Calculated properties

Within r²SCAN+rVV10//rev-vdW-DF2, solid Sn(C9H15N2Si)Cl3 (C9H15N2Si has SMILES Cc1cccc([N-][Si](C)(C)C)n1) (molecular solid, space group: P-1, formula units per primitive cell: 4) (remark: the same calculation in rev-vdW-DF2 missed its lab check on differences between like compounds) is found to have an electronic energy change on sublimation (no vibrational terms) of 120.6 kJ/mol and a Δ_subH at 298 K (approximated by static Δ_subE − 2RT) of 115.6 kJ/mol.
Within HSE, a vacancy of O in α-quartz SiO2 [P3221] (net spin 1 μB at charge +1 and 0 μB at charge 0, in a metastable form at charge 0) (remark: one charge is never the lowest (negative U)) is found to have a (+1/0) level relative to the valence band maximum of 4.95 eV and a donor ionization energy (+1/0) of 2.87 eV.
Within LAK on r²SCAN geometries, a Ga atom (bonded to 4 O at 1.79 to 1.91 Å) in InGaZnO4 in a low-density amorphous state at 5.24 g/cm³ (pristine, quenched model 7) (remark: such values missed their lab check; a learned potential made the glass) is found to have a ⁷¹Ga quadrupolar coupling constant C_Q of -23.7 MHz.
Within r²SCAN on HSE06 geometries, the aluminum-aluminum pair (Al_Si–Al_Si) in Si (silicon) (charge -1, spin 1/2, about D3d symmetry, nucleus: Si with 4 Si at 2.34 to 2.36 Å, 3.89 Å from the atom with the most spin, mean of 12 alike) is found to have a net unpaired spin inside the atomic Voronoi polyhedron of 0.000 electrons.
Within r²SCAN on HSE06 geometries, the ruthenium interstitial (Ru_i) in baddeleyite-type hafnia (charge +2, spin 1, about Ci symmetry, nucleus: O with 1 Ru at 2.00 Å and 3 Hf at 2.18 to 2.21 Å, 2.0 Å from the atom with the most spin, mean of 2 alike) (remark: the ground state is unsure) is found to have a ¹⁷O CQ of -3.24 MHz and a net unpaired spin inside the atomic Voronoi polyhedron of 0.065 electrons.
Sn-doped polar orthorhombic HfO2 (Pca2₁) with Sn on 18.8% of cation sites (cell relaxed to zero stress, single Hf26Sn6O64 SQS, lowest-energy polarization inversion path found with no imposed uniformity, 32 f.u.) was studied in r²SCAN+rVV10 (remark: the saddle is unconfirmed), where its cell volume per cation at the saddle point equals 34.89 Å3 and its theoretical bandgap energy (at the transition state) equals 4.53 eV.
Within GGA-PBEsol, perovskite BaTiO3:Hf (2 Hf_Ti per 8 f.u.) (unstressed Cm phase, single quasi-random configuration, pseudocubic frame with a ≤ b ≤ c) (remark: not checked against measurements; includes local shifts around the defects) is found to have an average Ti polar off-centering along a of 0.074 Å, a polar displacement parallel to b averaged over titanium sites of 0.074 Å and an average polar shift of Ti in the c direction of 0.170 Å.
Within vdW-DF2, SiMe3(NEt2) adsorbed on bare Cu(111) (not dissociated, surface concentration 1.14E14 cm-2) (remark: the same calculation in r2SCAN+rVV10 missed its lab check) is found to have an adsorption energy, negative when adsorption is favourable of -0.59 eV.
gaseous Fe(SiH3)(CO) (name: carbonyl(silyl)iron) was studied in ωB97M-V//ωB97X-D3(BJ) (remark: not checked against measurements; a ground state's spin is unsure; spin-contaminated), where its IP_ad equals 7.57 eV.
A Cl atom (bonded to Nb) of intact adsorbed NbCl5 on bare Rh(111) slab (θ = 1.01 nm⁻²) was studied in r²SCAN ΔSCF on r²SCAN+rVV10 geometries (remark: not checked against measurements; at best metastable, as a reacted form is lower), where its initial-state part of the Cl 2p3/2 shift (relative to Cl bonded to Nb in gaseous NbCl5, 2.27 Å from its heavy neighbour, after adding the adsorbate-free surface's work function) equals -1.53 eV.
a (100) superlattice of rutile TiO2 and GeO2 (1 and 1 cation planes in turn, stress-free, space group Cmmm, the ideal rutile cell's axes) was studied in GGA-PBEsol (remark: the same calculation in PBEsol on the r2SCAN+rVV10 structure missed its lab check), where its ε∞ along a equals 5.53, its high-frequency dielectric constant along b equals 5.53 and its optical-frequency dielectric constant for E ∥ c equals 6.78.
Randomly placed C vacancies in TaC [Fm-3m] (12.0 per 100 lattice sites, or 24% of the C sites, atoms at rest, averaged over directions) was studied in LDA + Kubo-Greenwood on PBEsol geometries (remark: not checked against measurements), where its residual (zero-temperature) resistivity equals 147 μΩ-cm and its residual resistivity per unit defect concentration equals 12 μΩ cm per % of sites.
Within PBE0-D3(BJ), the gas-phase reaction SiH3(StBu) → SiH3 + StBu (remark: not checked against measurements) is found to have a bond dissociation enthalpy, ΔH_298 of 344.2 kJ/mol and a reaction entropy at 298 K and 1 bar of 159 J/(mol K).
Within HISS, the yttrium-vacancy pair (Y_Al–V_Al) in AlN (aluminum nitride) (spin state with total moment 1 μB for defect charge -2 and 0 μB for defect charge -3, metastable form of the defect at charge -2) (remark: such barriers missed their lab check, and real ones can be far lower) is found to have a classical barrier for electron capture at charge state -2 (configuration-coordinate diagram) of 1.84 eV, an Eb (Marcus), electron capture, q = -2 of 1.68 eV and a Marcus barrier for valence-band hole capture by the -3 charge state of 1.29 eV.
Within ωB97M-V//ωB97X-D3(BJ), dissociative electron capture by gaseous CH3CF=CH2 to yield CH2CFCH2 and H⁻ (parent molecule: 2-fluoropropene) (remark: not checked against measurements) is found to have a reaction threshold energy from thermochemistry at 0 K of 3.02 eV.
Within r²SCAN with a full core hole, an O atom (neighbours Ga at 1.88 Å (which has 4 O), Zn at 2.02 Å (4 O), Zn at 2.03 Å (5 O), Zn at 2.05 Å (4 O)) in amorphous multicomponent oxide with In, Ga and Zn cations in a mole ratio of 1:3:6 (quenched sample no. 2, free of defects, convolved with a 1 eV broadening function, energies calibrated on the observed peak of ZnO) (remark: not checked against measurements; a learned potential made the glass) is found to have a X-ray absorption cross-section σ at O K-edge peak 1 of 3 of 1.09 Mb, an O K-edge XAS peak cross-section (peak 2 of 3) of 1.11 Mb and a photoabsorption cross-section σ at the 3rd of 3 O K-edge peaks of 0.56 Mb.
Within scalar-relativistic Hartree-Fock, an isolated pair of neutral Cd and Ir atoms (lowest electronic state found, relative to the separate atoms) (remark: not checked against measurements) is found to have a pair potential V(r) at r = 0.9 Å of 453.4 eV and a pair potential V(r) at r = 1 Å of 285.2 eV.
Within B2GP-PLYP-D3(BJ)//ωB97X-D3(BJ), the gas-phase dissociative electron attachment e⁻ + Ir(MeCp)(C2H4)2 → Ir(C2H4)2 + MeCp⁻ (remark: not checked against measurements) is found to have a reaction threshold energy from thermochemistry at 0 K of 2.40 eV.
Within ωB97X-D3(BJ), the reactant complex of the gas-phase reaction WCl5 + Si(OH)(NH2)3 → W(OSi(NH2)3)Cl4 + HCl (doublet; second reactant: a molecular model of a silanol on nitride; surface modeled: silicon nitride) is found to have a r(W–Cl) of the scissile bond of 2.35 Å, a MBO of the W–Cl bond that breaks in the reaction of 0.98, a r(H–O) of the scissile bond of 0.97 Å, a MBO of the H–O bond that breaks in the reaction of 0.91, a W–O distance (bond formed in the reaction) of 3.89 Å and a Mayer bond index of the W-O bond that the reaction creates of 0.00.
gas-phase negative ion formation via e⁻ + SiBr4 → SiBr3 + Br⁻ was studied in B2GP-PLYP-D3(BJ)//ωB97X-D3(BJ) (remark: not checked against measurements), where its reaction threshold energy from thermochemistry at 0 K equals 0.48 eV.
the reaction BF* + H* → HF* + B* on W(110) was studied in RPBE//rev-vdW-DF2 (remark: only an estimate, as no saddle converged), where its energy barrier measured from the isolated adsorbed reactants equals 2.51 eV.
Within scalar-relativistic CCSD(T), an isolated neutral He–Ba atom pair (different orbitals for different spins, lowest state found) (remark: unlike r2SCAN's) is found to have a net number of unpaired spins at a separation of 0.1 Å of 0.00, a net number of unpaired spins at a separation of 0.2 Å of 0.00, a net number of unpaired spins at a separation of 0.25 Å of 0.00, a net number of unpaired spins at a separation of 0.3 Å of 0.00, a net number of unpaired spins at a separation of 0.7 Å of 0.00 and a net number of unpaired spins at a separation of 0.8 Å of 0.00.
Within r²SCAN+rVV10, a C atom (in C3H9Si; bonded to 3 H and Si; one of 3 alike) of the adsorbed product of the step O-H* + SiMe3(NMe2) → O-SiMe3* + HNMe2 on a-Al2O3 with OH coverage of 7.2 nm⁻² (θ = 0.90 nm⁻²) (remark: one small patch, and a learned potential made the glass; the surface is metastable, as it has a lower form; the product may have lower forms) is found to have a bond length d(C-H) of 1.09 Å, a bond length d(C-Si) of 1.88 Å and a vertical position with respect to the top non-H surface atom prior to adsorption of 0.8 Å.
Within rev-vdW-DF2//r²SCAN+rVV10, the ligand transfer Cl* + H(Me2amd) → Me2amd* + HCl (Me2amd = N,N'-dimethylacetamidinate), which hands Me2amd to a top Cu atom (originally bonded to 4 Cl) on CuCl2(001) (1.67 nm² cell) (remark: not checked against measurements; a lower magnetic state may exist; a surface atom is also pulled from its site; its electronic state is in doubt; the product has a lower form) is found to have an energy of reaction between the separated reactants and the separated products of 0.98 eV and a reaction energy of the product desorption step of 0.14 eV.